With r²SCAN, we obtain for HfRh2Pt (P4/mmm) a reflectance at a wavelength of 450 nm of 58 %, a reflectance at a wavelength of 550 nm of 42 %, a reflectance at a wavelength of 633 nm of 48 % and a reflectance at a wavelength of 650 nm of 50 %. With r²SCAN, we obtain for Ag2La2Ni15 (R-3m) a magnetic moment on the lanthanum atom of -0.10 μ_B.